At the r²SCAN level, Rh4Al3Sn2 [I4/mmm, #139] shows a volume of 15.5 Å³/atom. According to r²SCAN, Na15Au(CN2)8 [Cm, #8] (spin-unpolarized) has a volume of 13.2 Å³/atom. At the r²SCAN level, TlGa2AlAs4 [I-4, #82] shows a volume of 24.5 Å³/atom. According to r²SCAN, AgBi2O6 [C2/m, #12] has a volume of 14.0 Å³/atom. At the r2SCAN+rVV10 level, Cs2Sr3Si4Te4O24 [R-3] shows a volume of 14.3 Å³/atom. According to r²SCAN, Ta6Au7C4 [R-3m, #166] has a volume of 14.8 Å³/atom. According to r2SCAN+rVV10, LuSb3Se6 [P21/c] has a volume of 28.2 Å³/atom. At the r²SCAN level, TiRu4Ta3O16 [Pmm2, #25] shows a volume of 11.1 Å³/atom.